DFT results

Within DFT (r2SCAN), monoclinic Hf2TaNbSiGe in C2/c is found to have a Ge–neighbour distance averaged over the 9 closest atoms of 2.772 angstrom and a Si–neighbour distance averaged over the 9 closest atoms of 2.764 angstrom. monoclinic ordered HfSi0.75Ge0.25 in Pm was studied in DFT (r2SCAN), where its Ge–neighbour distance averaged over the 9 closest atoms equals 2.726 angstrom and its Si–neighbour distance averaged over the 9 closest atoms equals 2.694 angstrom.